formula; space group; system; method; remark; result
MgO; Fm-3m; Tc substituting for Mg, charge +3, spin 1, about D4h symmetry, nucleus: Mg with 6 O at 2.03 to 2.18 Å, 3.06 Å from the atom with the most spin, mean of 8 alike; DD-PBE0 on HSE06 geometries; -; "CQ(²⁵Mg) -2.87 MHz; spin-up minus spin-down electron count in the atom's Voronoi cell 0.002 electrons"
β-Ga2O3; -; Sn–Li complex (Sn_{Ga}–Li_{Ga}), charge 0, spin 1/2, on the Ga site with 6 O at a mean 2.00 Å and the Ga site with 6 O at a mean 2.00 Å, about C1 symmetry, nucleus: Ga with 6 O at 1.93 to 2.05 Å, 2.05 Å from the atom with the most spin; DD-PBE0 on HSE06 geometries; -; "⁶⁹Ga quadrupole coupling constant 20.0 MHz; spin-up minus spin-down electron count in the atom's Voronoi cell -0.006 electrons"
baddeleyite-type HfO2; -; Cu–La complex (Cu_{i}–La_{Hf}), charge +1, spin 1/2, about C1 symmetry, nucleus: Hf with 7 O at 2.05 to 2.23 Å and 1 Cu at 2.56 Å, 2.56 Å from the atom with the most spin; HSE06; "hardly checked against measurements for such a metal; the isotropic part lacks core polarization"; "smallest-magnitude principal value of the ¹⁷⁷Hf hyperfine tensor -5.06 MHz; hafnium-177 hyperfine interaction tensor eigenvalue with the middle absolute value -5.41 MHz; largest-magnitude principal value of the ¹⁷⁷Hf hyperfine tensor -6.08 MHz"
gas-phase protolysis TaH3Cp2 + PH3 → TaH2(PH2)Cp2 + H2; -; -; transition-state theory with Eckart tunneling on PBE0-D3(BJ)//ωB97X-D3(BJ); the same calculation in ωB97M-V missed its lab check on rates; "log10 of the high-pressure-limit rate constant (cm³ molecule⁻¹ s⁻¹) at 100 °C -35.3; log10 of the high-pressure-limit rate constant (cm³ molecule⁻¹ s⁻¹) at 200 °C -30.5; log10 of the high-pressure-limit rate constant (cm³ molecule⁻¹ s⁻¹) at 300 °C -27.4; log10 of the high-pressure-limit rate constant (cm³ molecule⁻¹ s⁻¹) at 400 °C -25.2"
zinc-blende-type Zn0.67Mg0.33O alloyed with Be at a cation fraction of 4.17%; -; stress-free, one quasi-random Zn30Mg16Be2O48 cell; PBEsol; not checked against measurements; energy above the wurtzite phase 21.0 meV per formula unit
Al(CH3)3(a) → Al(CH3)2(a) + CH3(a) on Al-terminated Al3Ta(110) with 3.6 adsorbed N(CH3)2 per nm²; -; 1.4 nm² cell; rev-vdW-DF2; "this method missed its lab check on clean surfaces' barriers; the layer rearranges into a higher form than its reference, and a lower one may exist; the saddle has no imaginary mode on a rigid slab; the barrier may be too low, as DFT didn't follow the whole path; the saddle is mainly another motion than the bond's breaking"; ETS − E(separately adsorbed products) 1.04 eV
one Zn atom adsorbed on two epitaxial Zn monolayers constrained to the in-plane lattice of their Cu(100) substrate; -; -; r²SCAN+rVV10; "not checked against measurements; a lower route may have been missed; the adatom is metastable, as it's lower once it enters or rearranges the surface; it may sink or react before it hops; the adatom is partly embedded, or the surface buckles under it; probably depends on the cell's size; the added element's arrangement is assumed"; "lowest hopping diffusion barrier 0.218 eV; activation energy for adatom hopping in the second easiest direction 0.337 eV"
Si3N4; -; recoiling Si atom, β-Si3N4 structure, bonded to 4 N, 182-atom cell at 0 K, kicked along [-0.54 0.06 0.49 -1], 34° from pointing at a bonded neighbour, on a line that passes 0.3 Å from the Si atom 3.0 Å ahead, one trajectory after a recoil of 97.2 eV; PBEsol on r²SCAN geometries; not checked against measurements; excess potential energy ΔE_pot over the pristine lattice at the trajectory's highest-energy snapshot 66.45 eV
Ir(cyclo[CCH2CH2CHCHCH2CH2CH])(MeCp) adsorbed on Ir(111) precovered with 3.7 N per nm²; -; 1.61 nm² cell; rev-vdW-DF2; an adsorbate's ring lies on the surface, and has nearly left its metal; "q_ads (Bader) 0.21 e; adsorption-induced work function change -1.38 eV; upper end of the adsorbate's harmonic vibrational spectrum 3081 cm-1"
GaInZnO4; R3m; Si substituting for In, ordered model, charge +1, no free-carrier scattering, 1e20 defects/cm³; HSE06 (partly with r²SCAN force constants) + T-matrix and Boltzmann transport; "the same calculation in r2SCAN missed its lab check on dopants that give free carriers; the defect's scattering is probably a little low; the real, disordered material conducts heat much less well"; c-axis lattice thermal conductivity κL at 300 K 16.4 W/m-K
gas-phase ligand-exchange reaction IrF6 + Ga(CH3)3 → Ir(CH3)F5 + Ga(CH3)2F; -; -; r²SCAN-D4//ωB97X-D3(BJ); "not checked against measurements; strong spin-orbit coupling is left out"; enthalpy change from reactants to products at 298 K -117.4 kJ/mol
a Si vacancy near the interface of SiO2 on the polar faces of 4H-SiC (model 4); -; 1.3 Å into the 4H-SiC from interface 2, the C face, (000-1), of 4H-SiC against SiO2, at a site bonded to 4 C; r²SCAN; "one site in one model; shallow levels aren't counted; the defect moves or rebonds away from this site; includes a wider rearrangement of the stack"; "lowest-formation-energy charge state with the Fermi level at the valence band edge of 4H-SiC 2 e; stable charge state at the CBM of 4H-SiC -1 e"
TiO2 in non-crystalline form; -; reaction Ti-O + H2S → Ti-SH + H-O of one molecule with one Ti-O bond, at one 1.88 Å bond picked for a low transition state, with the attacked Ti bonded to 6 O, and the leaving O to 3 Ti at angles of 94° and 131° to the bond; r²SCAN+rVV10; "this method missed its lab check on reaction energies; a learned potential made the glass; other bonds change too; the search is unsure in glasses with a metal; the attacked bond doesn't fully break; includes a lasting rearrangement of the glass"; product-state energy with the free molecule plus empty glass as the zero of energy (negative = more stable) 0.26 eV
In-Ga-Zn oxide (amorphous, 1:1:4 metal atomic ratio); -; "O atom (bonded to 1 In, 1 Ga and 1 Zn; to 1 In, 2 Ga and 1 Zn without the defect; 2.79 Å from the defect) at interstitial H (charge -1; as a hydroxyl; nearest metals Ga at 2.4 Å, Ga at 2.6 Å, Ga at 2.6 Å, Zn at 2.7 Å and Zn at 2.8 Å)"; LAK on r²SCAN geometries; "such values missed their lab check; a learned potential made the glass; it may ionize in a larger cell; metals trap two of the electrons, and in HSE06 such forms are almost never as stable as charge +1; includes a lasting rearrangement of the glass; the sign means little, as η is near 1"; C_Q (e²qQ/h) of ¹⁷O 3.77 MHz
reaction ZrCl4(g) + 2 SiH3CH3(g) → ZrSi2(s) + 2 CH4(g) + 4 HCl(g); -; -; RPBE//rev-vdW-DF2; this method missed its lab check, putting depositions too far uphill; "ΔEel for the reaction 2.96 eV; reaction Gibbs energy at 200 °C with all gaseous species at partial pressures of 1 bar 1.48 eV; reaction Gibbs energy at 300 °C with all gaseous species at partial pressures of 1 bar 1.17 eV; reaction Gibbs energy at 400 °C with all gaseous species at partial pressures of 1 bar 0.85 eV"
gas-phase oxidative addition Ir(C2H4)(acac) + CH3OH -> IrH(C2H4)(CH3O)(acac) (acac = acetylacetonate); -; acac: acetylacetonate; ωB97M-V//ωB97X-D3(BJ); this method missed its lab check on transition metals' reaction enthalpies; "enthalpy change from reactants to products at 298 K -115.7 kJ/mol; reaction free energy ΔG at 100 °C and 1 bar -50.8 kJ/mol; reaction free energy ΔG at 200 °C and 1 bar -33.2 kJ/mol; reaction free energy ΔG at 300 °C and 1 bar -15.8 kJ/mol; reaction free energy ΔG at 400 °C and 1 bar 1.4 kJ/mol"
single Ir-for-Al substitution 2.1 Å under the mixed Al–Co termination of CoAl(110); -; -; rev-vdW-DF2; "this method missed its lab check on pure metals; magnetic, but relaxed without spin"; "substitution energy of Ir for Al relative to bulk Ir and bulk Al 1.94 eV; ΔE_seg (this site minus the equivalent site at 4.1 Å depth) -0.35 eV"
Ni(CH3CH(CH2)CH3)Cl adsorbed on Al-terminated NiAl(100); -; -; rev-vdW-DF2; -; "shortest Ni-Al distance (adsorbate Ni, surface Al) 2.36 Å; nearest-neighbor distance from adsorbate Ni to surface Ni 2.73 Å; shortest C-Al distance (adsorbate C, surface Al) 2.10 Å; shortest Cl-Al distance (adsorbate Cl, surface Al) 2.29 Å; length of the Ni–C bond in the adsorbed state 2.29 Å; maximum C–C bond distance in the adsorbate 1.54 Å"
initially bare α-Al2O3(0001), after replacing 5.1 O per nm² by S; -; reaction O(surface) + H2S(g) → S(surface) + H2O(g), 1.37 nm² cell; RPA@PBEsol//r²SCAN+rVV10; "not checked against measurements; a rebuilt layer, which a real surface needn't reach"; mean energy change of the reaction on going from zero to this coverage 0.71 eV
In-Ga-Zn oxide (amorphous, 3:1:1 metal atomic ratio); -; "O atom (bonded to 3 In and 1 Zn; 3.37 Å from the defect) at an O vacancy (charge +2; the missing O was bonded to 3 In and 1 Zn; nearest metals Zn at 2.1 Å, In at 2.3 Å, In at 2.4 Å, In at 2.6 Å and Ga at 3.8 Å)"; r²SCAN; "not checked against measurements; a learned potential made the glass; without the cell's charged background, about 0.2 eV higher per unit of positive charge; with the core hole its sign may differ"; "initial-state chemical shift of the O 1s binding energy from its mean in the defect-free film 0.31 eV; initial-state oxygen 1s core-electron binding energy minus that of the same atom without the defect -0.07 eV"
thermal ALD of Mo on Mo(111) from Mo(PhEt)2, then O2, then H2; -; doses: 10 Pa for 2 s then 100 Pa for 10 s then 100 Pa for 10 s, with 5 s purges, PhEt: ethylbenzene; a mean-field microkinetic model on rev-vdW-DF2 (worse than guessing on published processes); "this model missed its lab check; the precursor already loosens a ligand as it lands; the model has no sink for the precursor's carbon, so any that stays limits growth; saturation is unsure, as dense layers rebuild the surface; no growth of Mo, with solid MoO2 favoured; that may be false, as this functional puts deposition too far uphill; the precursor alone deposits more if its residues can form a compound"; net Mo gain per ALD cycle at a substrate temperature of 100 °C 0.00 atoms/nm²
Si3H8/WSi2(112) adsorption system (tetragonal phase, Si-terminated, 14.5 Si/nm² preadsorbed); -; 1.24 nm² cell; optB88-vdW//rev-vdW-DF2; "the same calculation in rev-vdW-DF2 missed its lab check on clean surfaces; the surface itself rearranges; the layer rearranges into a lower form than its reference; an adsorbed state may be short-lived; the search may have missed a lower arrangement of the layer"; "adsorbate binding energy (negative = attractive) -0.92 eV; adsorption energy difference from the bare surface (positive if weaker) -0.28 eV"
pristine Re(0001) surface; -; reaction Ti(NMe2)4 → Ti(NMe2)3* + NMe2* (dissociative adsorption), 1.05 nm² cell; rev-vdW-DF2//r²SCAN+rVV10; not checked against measurements; "energy of adsorption before reaction, with negative values for bound states -3.01 eV; E(product) − E(separated reactants) -2.47 eV; E_rxn at the most stable site found (product vs. separated reactants) -3.15 eV"
α-cristobalite SiO2(101) with 4.9 single silanols per nm²; -; etch step (*O)Si(CH3)3 + HF(g) + H2O(g) → *OH + H2O(g) + SiF(CH3)3(g) (HF breaking the last Si-O back bond, with H2O as the proton's relay), 1.63 nm² cell; rev-vdW-DF2//r²SCAN+rVV10; r2SCAN+rVV10 missed its lab check on barriers; "reaction barrier measured from the adsorbed initial state 1.53 eV; transition-state energy minus the sum of the isolated reactant energies 0.15 eV; reverse activation energy relative to the adsorbed products 1.36 eV"